Computed values

We ran PBEsol on Ca3Mo2O7 in I4/mmm, no. 139 (remark: without LO-TO splitting) and found that its ω_max(Γ) is 739 cm⁻¹. We ran r2SCAN on MgCdZn2O4 in R3m, no. 160 (+3% biaxial strain in the (11-20) plane) and found that its V/N is 13 Å^3/atom.